Calculated properties

hexagonal MnPdCo6 (space group P-6m2) was studied in OFR2, where its density of states N(E) averaged over approximately E_F ± 0.4 eV equals 1.049 states/eV per atom, its spin polarization near the Fermi level equals -60.21 % and its largest local spin magnetic moment μ_spin equals 3.289 μ_B. tetragonal ScMnFe2C (space group P4/mmm) was studied in HSE06 hybrid DFT, where its density of states N(E) averaged over approximately E_F ± 0.4 eV equals 0.344 states/eV per atom, its spin polarization near the Fermi level equals -15.21 % and its largest local spin magnetic moment μ_spin equals 3.137 μ_B. PdTeI2 (space group P21/m) was studied in MS-B86bl, where its density of states N(E) averaged over approximately E_F ± 0.4 eV equals 0.184 states/eV per atom. Within r2SCAN meta-GGA, neutral titanium on the hafnium site in monoclinic HfTiMo2N2 (space group Pm) (24-atom cell) is found to have a density of states N(E) averaged over approximately E_F ± 0.4 eV of 0.455 states/eV per atom.